r2SCAN+rVV10 gives ScSi(001)/monoclinic HfO2(111), coincidence cell 2 (remark: this method failed a lab check: work of separation) a work of separation of 1.12 J/m². r2SCAN+rVV10 predicts that ZnO(10-10)/AlGaN2(010) [wurtzite (10-10)] has a work of separation of 3.58 J/m², a shortest distance across of 1.92 Å and an interface dipole of -0.0877 eV. r2SCAN+rVV10 predicts that Pbam Ca2SnO4(111) on P42/mnm GeO2(101), fit 2 has a work of separation of 1.58 J/m², a shortest distance across of 1.76 Å and an interface dipole of -2.47 eV. r2SCAN predicts that AlC2Ta3 (P63/mmc) has a shear modulus of 171 GPa and a Young's modulus of 413 GPa. r2SCAN+rVV10 with HSE06 band edges predicts that the Bi2O2S(021)/Ba2PCl(01-12) heterointerface, coincidence cell 2 has a valence offset (film less substrate) of -1.45 eV and a conduction offset (film less substrate) of -1.93 eV. HSE06 with spin–orbit coupling predicts that Ge/AlAs0.625P0.375 on Ge(110) (remark: this method failed a lab check: barrier for electrons) has an electron barrier from the first layer into the second of -0.114 eV. r2SCAN+rVV10 predicts that Ru2Si(100)/CaZn2As2(0001) has a shortest distance across of 2.43 Å and an interface dipole of 0.224 eV. r2SCAN+rVV10 gives Pm-3m TiRu(111) on P-3m1 AgScSe2(10-10) (remark: this method failed a lab check: work of separation) a work of separation of 2.53 J/m². r2SCAN+rVV10 gives LaSe(100)/Sn(100), coincidence cell 2 a work of separation of 1.42 J/m², a shortest distance across of 3.32 Å and a contact potential of -1.81 eV. r2SCAN with HSE06 band edges predicts that the GaAs(110)–Sc interface (remark: this method failed a lab check: a barrier's change between two contacts on one III–V crystal; this method failed a lab check: a barrier's change between two nitrides or other such compounds on Si or Ge) has an electron barrier of 0.385 eV and a hole barrier of 0.841 eV. Measurements on Sc on GaAs find a Schottky barrier for electrons of 0.71 eV (film, 1e+16 carriers per cm³, MOCVD-grown GaAs, metal deposited in UHV, I-V). r2SCAN+rVV10 gives RbErS2(0001)/MgI2(0001) a work of separation of 0.150 J/m², a shortest distance across of 3.88 Å and an interface dipole of -0.463 eV. r2SCAN+rVV10 with HSE06 band edges predicts that Cmc21 SrBi2Ta2O9(100) on I4mm BaSrTi2O6(110) [perovskite (100)] has a valence offset (film less substrate) of -0.0704 eV and a conduction offset (film less substrate) of 0.360 eV. r2SCAN+rVV10 with HSE06 band edges predicts that Pnma BaI2(100) on Fm-3m MgS(100) has a valence offset (film less substrate) of -1.15 eV and a conduction offset (film less substrate) of -1.09 eV. r2SCAN+rVV10 gives CoPt(001)/ZnRh2O4(100) a shortest distance across of 1.84 Å and an interface dipole of -0.764 eV. HSE06 with spin–orbit coupling gives an InGaSb (93.75% In)/InAlSb (81.25% In) heterostructure, pseudomorphic on In0.9375Ga0.0625Sb(001) an electron barrier from the first layer into the second of 0.227 eV, a hole barrier from the first layer into the second of 0.0602 eV, a calculated first layer's gap of 0.0628 eV and a calculated second layer's gap of 0.351 eV. r2SCAN gives Co3Ga4Li (Im-3m) a formation energy of -0.18 eV/atom.